{"formula": "first intermediate of Si–Ge bond scission in SiH2(GeH3)-GeH3 (SiGe cluster model) by aqueous HF2⁻", "case": "no further explicit waters, etchant at 1 mol/L, associative path; at this point: adduct", "xc": "ωB97M-V/SMD//B3LYP-D4", "Wiberg bond order (WBO) of the silicon–germanium bond to the leaving group": 0.95, "intrinsic atomic orbital (IAO) charge on the Si center [e]": 0.63, "partial charge on the leaving germanium from intrinsic atomic orbital analysis [e]": 0.17, "new-bond Si–F Wiberg index": 0.37}
{"formula": "second intermediate in the aqueous oxidation of the Si-Ge bond of Si(OH)3-Ge(GeH3)3 (a cluster model of SiGe) by peracetic acid", "case": "3 further explicit waters, etchant at 1 mol/L, multistep oxidation; at this point: adduct", "xc": "ωB97M-V/SMD//B3LYP-D4", "Wiberg bond order (WBO) of the silicon–germanium bond to the leaving group": 0.81, "intrinsic atomic orbital (IAO) charge on the Si center [e]": 1.57, "partial charge on the leaving germanium from intrinsic atomic orbital analysis [e]": -0.23}